Relaxed structures from a DFT study of Au on Al's site at the Al core of the 90° Shockley partial in AlSb (F-43m)

They can include metastable forms and reference structures, such as a clean host or a free molecule. Learned potentials proposed many of the starting structures, and made any amorphous part.

The defect in the dipole's cell (Al287AuSb288, charge +3, net moment 1 μB), relaxed in r2SCAN:
576
Lattice="21.3824 -21.4636 0.0156 23.9224 21.4636 -0.0279 0 0 17.4789" pbc="T T T"
Al 24.768 -17.416 0.014
Sb 17.079 -14.764 0.012
Sb 24.642 -14.745 0.009
Al 19.604 -13.861 0.013
Sb 11.962 -11.206 0.025
Sb 19.567 -11.18 0.008
Al 22.09 -10.28 0.006
Sb 22.127 -7.601 0.002
Sb 29.623 -7.577 0.001
Al 24.648 -6.691 0
Al 32.141 -6.731 0.022
Al 9.452 -6.629 0.02
Sb 32.204 -4.057 0.02
Sb 9.465 -3.903 0.026
Al 4.244 -3.117 0.015
Sb 3.962 -0.432 0.043
Sb 38.6 3.075 0.012
Sb 8.263 3.274 0.017
Al 17.989 4.002 -0.009
Al 25.534 4.045 -0.01
Al 41.127 4.023 -0.009
Sb 33.319 6.636 0.034
Sb 18.136 6.672 0.001
Sb 25.674 6.72 -0.004
Al 35.869 7.548 0.002
Al 13.218 7.648 -0.011
Al 20.653 7.583 -0.004
Al 28.218 7.609 0.003
Sb 13.223 10.289 -0.005
Sb 20.714 10.257 0.003
Sb 28.282 10.298 0
Al 15.73 11.14 0.03
Al 23.224 11.177 -0.006
Al 30.822 11.193 0.015
Sb 23.212 13.859 -0.009
Sb 30.839 13.899 0
Al 18.206 14.677 -0.011
Al 25.728 14.762 -0.011
Sb 25.644 17.445 -0.021
Al 20.58 18.311 -0.02
Al 8.793 0.685 0.081
Al 33.293 3.934 0.087
Sb 15.71 13.795 0.075
Al 34.731 -3.272 0.214
Sb 35.268 -0.664 0.738
Sb 37.92 -0.669 1.928
Al 11.882 0.696 2.026
Sb 13.38 -4.011 2.119
Sb 16.289 -0.458 2.118
Sb 31.329 -0.493 2.122
Sb 23.863 -0.443 2.149
Al 18.86 0.442 2.14
Al 26.434 0.473 2.098
Al 42.862 0.47 2.139
Sb 24.028 21.006 2.143
Sb 18.514 -18.334 2.189
Al 21.023 -17.425 2.194
Sb 20.883 -14.753 2.193
Sb 28.35 -14.66 2.191
Al 15.758 -13.917 2.197
Al 23.388 -13.848 2.194
Sb 15.757 -11.216 2.192
Sb 23.346 -11.175 2.188
Sb 30.818 -11.102 2.187
Al 10.694 -10.273 2.211
Al 18.293 -10.301 2.195
Al 25.848 -10.258 2.189
Al 33.35 -10.325 2.189
Sb 33.347 -7.684 2.189
Sb 10.722 -7.556 2.206
Sb 18.338 -7.61 2.195
Sb 25.88 -7.588 2.184
Al 13.284 -6.702 2.157
Al 20.877 -6.712 2.187
Al 28.39 -6.695 2.183
Sb 5.573 -3.976 2.204
Sb 21.002 -4.029 2.185
Sb 28.488 -4.022 2.176
Al 38.282 -3.309 2.188
Al 31.004 -3.166 2.198
Al 15.964 -3.13 2.165
Al 23.544 -3.112 2.174
Al 8.114 -3.046 2.221
Al 5.217 0.503 2.23
Sb 4.606 3.129 2.194
Sb 19.219 3.101 2.165
Sb 26.802 3.134 2.163
Sb 11.803 3.316 2.179
Al 37.188 3.875 2.193
Al 21.75 4.022 2.167
Al 29.392 3.997 2.175
Al 14.345 4.101 2.177
Al 7.021 4.158 2.204
Sb 37.135 6.592 2.179
Sb 21.897 6.694 2.177
Sb 29.489 6.684 2.18
Sb 14.417 6.753 2.183
Al 32.05 7.546 2.227
Al 16.936 7.591 2.188
Al 24.419 7.614 2.178
Al 9.442 7.727 2.167
Sb 16.969 10.25 2.205
Sb 24.485 10.294 2.179
Sb 32.089 10.255 2.199
Al 19.47 11.152 2.186
Al 27.012 11.197 2.181
Sb 19.449 13.822 2.186
Sb 27.014 13.884 2.175
Al 21.944 14.739 2.175
Al 29.544 14.792 2.182
Sb 21.843 17.414 2.163
Al 24.336 18.328 2.158
Al 35.847 -6.846 2.301
Sb 34.53 3.031 2.322
Sb 35.812 -4.198 2.429
Sb 7.914 -0.337 2.388
Al 33.785 0.454 2.653
Sb 12.724 -0.499 4.203
Al 38.946 0.447 4.228
Al 12.13 -3.13 4.312
Sb 41.547 -0.465 4.264
Sb 27.555 -0.441 4.325
Al 1.33 0.465 4.342
Al 22.619 0.458 4.346
Al 30.073 0.464 4.252
Sb 15.524 3.124 4.341
Sb 22.984 3.12 4.35
Al 25.537 4.032 4.347
Al 41.124 4.012 4.339
Sb 10.69 6.88 4.34
Sb 25.612 17.427 4.345
Al 20.582 18.33 4.34
Sb 22.268 -18.342 4.383
Al 24.751 -17.42 4.4
Sb 17.077 -14.776 4.375
Sb 24.628 -14.753 4.384
Al 19.603 -13.871 4.376
Al 27.108 -13.821 4.393
Sb 11.962 -11.216 4.388
Sb 19.571 -11.191 4.373
Sb 27.07 -11.163 4.379
Al 14.497 -10.291 4.377
Al 22.091 -10.287 4.373
Al 29.567 -10.275 4.377
Sb 14.532 -7.586 4.368
Sb 22.131 -7.608 4.367
Sb 29.572 -7.631 4.372
Al 32.1 -6.874 4.374
Al 17.081 -6.692 4.378
Al 24.647 -6.693 4.366
Al 9.456 -6.607 4.394
Sb 32.096 -4.243 4.36
Sb 39.514 -4.102 4.4
Sb 17.182 -3.996 4.388
Sb 24.766 -4.017 4.359
Sb 9.477 -3.87 4.405
Al 4.2 -3.133 4.373
Al 19.758 -3.123 4.37
Al 27.288 -3.111 4.356
Sb 3.891 -0.452 4.356
Sb 20.029 -0.45 4.373
Al 15.228 0.462 4.367
Sb 30.643 3.094 4.388
Sb 38.578 3.101 4.357
Sb 8.196 3.296 4.4
Al 18.037 4.021 4.357
Al 10.643 4.254 4.396
Sb 33.313 6.626 4.44
Sb 18.152 6.688 4.371
Sb 25.676 6.711 4.356
Al 35.868 7.534 4.373
Al 20.665 7.588 4.362
Al 28.22 7.603 4.36
Al 13.209 7.667 4.365
Sb 13.214 10.31 4.37
Sb 20.715 10.257 4.365
Sb 28.283 10.294 4.361
Al 15.737 11.119 4.398
Al 23.222 11.173 4.364
Al 30.823 11.195 4.374
Sb 15.73 13.765 4.443
Sb 23.203 13.85 4.359
Sb 30.842 13.903 4.365
Al 18.207 14.694 4.38
Al 25.715 14.749 4.356
Al 33.279 3.921 4.508
Al 34.52 -3.297 4.605
Al 8.839 0.733 4.749
Sb 34.006 -0.678 5.142
Al 11.149 0.736 5.908
Sb 31.342 -0.661 6.302
Sb 18.354 -7.605 6.55
Sb 21.014 -4.028 6.545
Al 30.96 -3.291 6.533
Al 23.553 -3.111 6.545
Sb 37.931 -0.514 6.465
Sb 23.844 -0.442 6.539
Al 26.392 0.487 6.526
Al 42.827 0.453 6.459
Sb 19.231 3.103 6.547
Sb 26.774 3.144 6.545
Sb 11.891 3.238 6.485
Al 21.763 4.017 6.541
Al 29.35 4.025 6.545
Al 14.375 4.1 6.515
Sb 21.899 6.692 6.547
Sb 14.429 6.75 6.536
Al 24.422 7.598 6.544
Al 9.452 7.696 6.539
Sb 24.475 10.276 6.548
Al 27 11.166 6.548
Sb 26.98 13.848 6.543
Al 21.946 14.747 6.543
Al 29.503 14.737 6.544
Sb 21.84 17.425 6.53
Al 24.333 18.334 6.53
Sb 24.023 21.013 6.499
Sb 18.478 -18.349 6.558
Al 20.993 -17.44 6.567
Sb 20.866 -14.767 6.566
Sb 28.35 -14.68 6.589
Al 15.805 -13.877 6.565
Al 23.372 -13.86 6.569
Sb 15.782 -11.191 6.555
Sb 23.333 -11.186 6.561
Sb 30.823 -11.122 6.561
Al 10.694 -10.284 6.574
Al 18.313 -10.29 6.557
Al 25.833 -10.269 6.561
Al 33.344 -10.307 6.574
Sb 33.345 -7.661 6.581
Sb 10.713 -7.569 6.573
Sb 25.861 -7.603 6.555
Al 35.855 -6.84 6.637
Al 13.264 -6.673 6.559
Al 20.889 -6.708 6.551
Al 28.369 -6.726 6.556
Sb 28.44 -4.067 6.55
Sb 5.486 -4.046 6.56
Sb 13.325 -3.961 6.564
Al 38.248 -3.194 6.563
Al 7.996 -3.104 6.566
Al 15.922 -3.092 6.588
Al 4.938 0.464 6.622
Al 18.801 0.451 6.588
Sb 4.589 3.129 6.577
Al 37.286 3.996 6.578
Al 7.028 4.131 6.601
Sb 29.471 6.704 6.555
Sb 37.195 6.678 6.554
Al 16.942 7.6 6.558
Al 32.029 7.572 6.595
Sb 16.972 10.256 6.583
Sb 32.078 10.27 6.567
Al 19.478 11.142 6.553
Sb 19.461 13.805 6.551
Sb 35.827 -4.189 6.714
Sb 7.433 -0.469 6.668
Sb 16.181 -0.406 6.7
Sb 34.74 3.078 6.697
Al 35.492 0.497 7.015
Sb 11.229 -0.458 8.34
Al 11.834 -3.097 8.649
Sb 27.725 -0.437 8.644
Al 39.19 0.436 8.6
Al 30.33 0.461 8.603
Sb 19.57 -11.187 8.745
Sb 27.087 -11.127 8.747
Al 14.501 -10.31 8.741
Al 22.09 -10.282 8.746
Al 29.589 -10.23 8.737
Sb 14.548 -7.615 8.719
Sb 22.131 -7.603 8.739
Sb 29.622 -7.571 8.741
Al 17.095 -6.722 8.737
Al 24.649 -6.688 8.74
Sb 39.507 -4.127 8.722
Sb 17.214 -4.036 8.731
Sb 24.777 -4.009 8.731
Al 19.777 -3.14 8.734
Al 27.301 -3.097 8.73
Sb 20.068 -0.469 8.74
Sb 41.709 -0.472 8.687
Al 22.621 0.461 8.722
Sb 8.302 3.141 8.723
Sb 22.979 3.122 8.736
Sb 30.674 3.114 8.704
Sb 15.557 3.271 8.739
Al 25.528 4.037 8.734
Al 41.125 4.016 8.733
Al 18.087 4.067 8.735
Al 10.72 4.169 8.669
Sb 18.174 6.724 8.744
Sb 25.664 6.711 8.737
Sb 10.702 6.81 8.702
Al 35.868 7.543 8.739
Al 13.212 7.641 8.722
Al 20.684 7.608 8.736
Al 28.208 7.591 8.744
Sb 13.218 10.283 8.729
Sb 20.723 10.275 8.743
Sb 28.261 10.273 8.74
Al 23.229 11.18 8.733
Sb 30.784 13.845 8.737
Sb 23.202 13.857 8.731
Al 18.207 14.677 8.729
Al 25.713 14.75 8.729
Sb 25.608 17.428 8.721
Al 20.583 18.311 8.722
Sb 22.252 -18.345 8.758
Al 24.735 -17.421 8.766
Sb 17.079 -14.772 8.754
Sb 24.63 -14.747 8.756
Al 19.603 -13.867 8.753
Al 27.105 -13.787 8.756
Sb 11.96 -11.212 8.76
Al 9.387 -6.707 8.756
Al 32.143 -6.733 8.759
Sb 32.207 -4.059 8.757
Sb 9.306 -4.013 8.754
Al 4.196 -3.133 8.757
Sb 3.834 -0.461 8.844
Al 1.272 0.454 8.769
Al 8.7 0.471 8.806
Sb 38.598 3.071 8.752
Al 33.292 3.932 8.824
Sb 33.317 6.634 8.772
Al 15.728 11.137 8.768
Al 30.798 11.154 8.755
Sb 15.709 13.793 8.813
Al 15.057 0.677 8.933
Al 34.734 -3.272 8.952
Sb 35.273 -0.664 9.476
Al 12.55 0.727 10.296
Sb 37.923 -0.67 10.669
Sb 13.314 -3.957 10.786
Al 26.443 0.474 10.836
Sb 18.505 -18.337 10.939
Al 21.012 -17.426 10.945
Sb 20.878 -14.755 10.938
Sb 28.362 -14.699 10.915
Al 15.757 -13.923 10.937
Al 23.382 -13.848 10.937
Sb 15.757 -11.222 10.929
Sb 23.345 -11.174 10.929
Sb 30.822 -11.123 10.91
Al 10.694 -10.285 10.947
Al 18.295 -10.311 10.93
Al 25.845 -10.253 10.931
Al 33.349 -10.33 10.924
Sb 33.347 -7.688 10.926
Sb 10.713 -7.573 10.933
Sb 18.345 -7.623 10.924
Sb 25.88 -7.584 10.924
Al 13.264 -6.671 10.868
Al 20.882 -6.719 10.924
Al 28.39 -6.692 10.923
Sb 5.523 -4.007 10.943
Sb 21.014 -4.037 10.919
Sb 28.49 -4.019 10.915
Al 38.283 -3.311 10.93
Al 31.007 -3.167 10.936
Al 15.928 -3.132 10.889
Al 23.552 -3.113 10.913
Sb 31.331 -0.493 10.858
Sb 23.877 -0.445 10.884
Al 18.877 0.451 10.933
Al 42.848 0.467 10.904
Sb 4.617 3.121 10.922
Sb 19.222 3.11 10.934
Sb 26.802 3.134 10.907
Sb 11.908 3.258 10.851
Al 37.186 3.873 10.934
Al 21.755 4.022 10.924
Al 29.392 3.995 10.916
Al 7.057 4.107 10.864
Al 14.366 4.195 10.917
Sb 37.133 6.59 10.919
Sb 21.897 6.695 10.924
Sb 29.486 6.681 10.922
Sb 14.441 6.826 10.928
Al 16.961 7.623 10.932
Al 24.418 7.609 10.923
Al 9.451 7.701 10.866
Sb 32.085 10.246 10.939
Sb 16.98 10.275 10.948
Sb 24.478 10.287 10.922
Al 19.48 11.166 10.929
Al 27.003 11.183 10.923
Sb 19.451 13.832 10.929
Sb 26.993 13.868 10.917
Al 21.946 14.742 10.92
Al 29.52 14.766 10.923
Sb 21.84 17.416 10.91
Al 24.332 18.327 10.912
Sb 24.007 21.002 10.934
Al 35.846 -6.848 11.041
Al 8.049 -3.08 10.973
Sb 16.301 -0.464 10.996
Al 5.154 0.478 10.995
Al 32.049 7.54 10.968
Sb 7.786 -0.388 11.14
Sb 34.529 3.031 11.061
Sb 35.812 -4.199 11.168
Al 33.787 0.453 11.389
Sb 12.425 -0.475 12.723
Al 12.095 -3.129 13.016
Sb 41.533 -0.466 13.021
Al 38.936 0.448 12.974
Al 30.078 0.464 12.989
Sb 10.707 6.878 13.039
Sb 22.283 -18.339 13.126
Al 24.769 -17.418 13.121
Sb 17.074 -14.775 13.118
Sb 24.636 -14.751 13.12
Al 19.6 -13.871 13.119
Al 27.12 -13.829 13.107
Sb 11.96 -11.215 13.129
Sb 19.57 -11.192 13.113
Sb 27.076 -11.169 13.109
Al 14.493 -10.283 13.103
Al 22.091 -10.288 13.113
Al 29.574 -10.285 13.102
Sb 14.525 -7.575 13.075
Sb 22.132 -7.611 13.107
Sb 29.575 -7.638 13.106
Al 32.101 -6.876 13.112
Al 17.084 -6.711 13.101
Al 24.648 -6.693 13.106
Al 9.452 -6.638 13.124
Sb 32.096 -4.244 13.099
Sb 39.513 -4.101 13.144
Sb 17.189 -4.022 13.088
Sb 24.771 -4.018 13.098
Sb 9.473 -3.916 13.114
Al 4.215 -3.132 13.132
Al 19.764 -3.137 13.096
Al 27.292 -3.111 13.097
Sb 20.086 -0.467 13.118
Sb 27.562 -0.441 13.063
Al 1.346 0.469 13.121
Al 15 0.468 13.144
Al 22.658 0.458 13.089
Sb 15.456 3.122 13.091
Sb 22.989 3.122 13.103
Sb 30.646 3.094 13.128
Sb 38.573 3.102 13.1
Sb 8.274 3.288 13.066
Al 17.988 4.006 13.112
Al 25.54 4.033 13.093
Al 41.119 4.013 13.086
Al 10.716 4.248 13.052
Sb 18.138 6.678 13.118
Sb 25.676 6.712 13.102
Al 35.868 7.535 13.113
Al 20.654 7.581 13.107
Al 28.219 7.602 13.103
Al 13.214 7.689 13.112
Sb 13.215 10.327 13.115
Sb 20.713 10.254 13.108
Sb 28.281 10.291 13.104
Al 15.74 11.125 13.142
Al 23.221 11.172 13.108
Al 30.82 11.188 13.115
Sb 23.205 13.85 13.104
Sb 30.836 13.893 13.102
Al 18.207 14.695 13.125
Al 25.718 14.751 13.103
Sb 25.623 17.43 13.096
Al 20.58 18.33 13.087
Sb 3.917 -0.45 13.161
Al 33.28 3.921 13.248
Sb 33.313 6.626 13.182
Sb 15.73 13.77 13.186
Al 34.519 -3.297 13.344
Al 9.066 0.758 13.259
Sb 34.004 -0.678 13.881
Au 11.122 0.708 14.73
Sb 31.341 -0.663 15.042
Sb 37.92 -0.515 15.208
Al 42.825 0.458 15.207
Sb 18.487 -18.343 15.299
Al 21.004 -17.435 15.305
Sb 20.87 -14.762 15.306
Sb 28.372 -14.673 15.303
Al 15.802 -13.869 15.303
Al 23.377 -13.858 15.304
Sb 15.776 -11.182 15.288
Sb 23.335 -11.185 15.301
Sb 30.829 -11.122 15.289
Al 10.698 -10.277 15.317
Al 18.311 -10.29 15.295
Al 25.838 -10.273 15.293
Al 33.347 -10.3 15.319
Sb 33.343 -7.655 15.324
Sb 10.725 -7.561 15.31
Sb 18.351 -7.608 15.285
Sb 25.862 -7.607 15.293
Al 13.277 -6.674 15.277
Al 20.888 -6.713 15.288
Al 28.372 -6.733 15.293
Sb 28.44 -4.073 15.29
Sb 5.566 -3.997 15.307
Sb 13.345 -3.969 15.255
Sb 21.015 -4.035 15.279
Al 30.96 -3.292 15.273
Al 38.244 -3.193 15.304
Al 8.115 -3.099 15.311
Al 15.94 -3.134 15.285
Al 23.555 -3.115 15.283
Sb 16.224 -0.457 15.317
Sb 23.869 -0.448 15.281
Al 18.825 0.443 15.293
Al 5.151 0.508 15.324
Al 26.409 0.487 15.267
Sb 4.639 3.145 15.293
Sb 19.206 3.099 15.289
Sb 26.783 3.145 15.286
Sb 11.741 3.286 15.255
Al 21.746 4.018 15.285
Al 29.356 4.028 15.287
Al 37.283 3.999 15.32
Al 7.077 4.141 15.273
Al 14.265 4.065 15.263
Sb 14.403 6.726 15.282
Sb 21.894 6.692 15.29
Sb 29.476 6.708 15.296
Sb 37.194 6.682 15.296
Al 16.917 7.583 15.302
Al 24.421 7.605 15.287
Al 32.032 7.578 15.338
Al 9.474 7.696 15.25
Sb 16.966 10.243 15.325
Sb 24.484 10.285 15.29
Sb 32.083 10.277 15.308
Al 19.472 11.134 15.295
Al 27.012 11.185 15.29
Sb 19.461 13.799 15.293
Sb 27.01 13.873 15.286
Al 21.946 14.745 15.286
Al 29.54 14.772 15.289
Sb 21.846 17.424 15.273
Al 24.341 18.336 15.276
Sb 24.022 21.013 15.254
Al 35.854 -6.837 15.379
Sb 7.812 -0.402 15.354
Sb 34.739 3.079 15.438
Sb 35.823 -4.188 15.455
Al 35.484 0.498 15.757
Sb 12.198 -0.362 17.131
Al 39.182 0.439 17.338
Al 30.332 0.46 17.345
Al 12.066 -3.053 17.45
Sb 41.697 -0.473 17.422
Sb 27.727 -0.44 17.39
Sb 30.677 3.114 17.445
Al 10.69 4.272 17.44
Sb 22.283 -18.339 17.486
Al 27.117 -13.789 17.481
Sb 27.092 -11.13 17.48
Al 14.502 -10.303 17.478
Al 29.596 -10.237 17.473
Sb 14.548 -7.609 17.455
Al 17.097 -6.722 17.474
Sb 39.505 -4.128 17.461
Sb 17.215 -4.039 17.462
Sb 24.773 -4.011 17.473
Al 19.778 -3.143 17.466
Al 27.299 -3.101 17.469
Sb 20.086 -0.474 17.451
Al 1.347 0.465 17.475
Al 14.946 0.495 17.46
Al 22.631 0.461 17.451
Sb 15.444 3.132 17.451
Sb 22.985 3.123 17.466
Sb 10.69 6.892 17.467
